DFT results

amorphous In-Ga-Zn oxide (In:Ga:Zn = 2:1:2), Zn atom (neighbours O at 1.92, 1.94 and 1.96 Å; H at 1.72 Å; nearest metal Zn at 2.87 Å; 1.72 Å from the defect) at an O vacancy holding one H (charge +1; as H on metal; the missing O was bonded to 2 In and 2 Zn; nearest metals Zn at 1.8 Å, Zn at 1.9 Å, In at 2.2 Å, In at 2.6 Å and Ga at 3.4 Å) by HSE06 on r2SCAN geometries (remark: such values missed their lab check; a learned potential made the glass) → ⁶⁷Zn quadrupole coupling constant (C_Q) 21.4 MHz, asymmetry parameter η of the electric field gradient tensor 0.58
WSi2 [I4/mmm], dissolved Mo, rich limits set by the pure elements or spontaneous vacancies, ignoring other compounds by r2SCAN meta-GGA (remark: not checked against measurements; may not be converged with the cell's size; this route is in doubt) → equilibrium E_a for interstitial diffusion from the ground-state site, W-rich 10.19 eV, equilibrium E_a for interstitial diffusion from the ground-state site, Si-rich 11.13 eV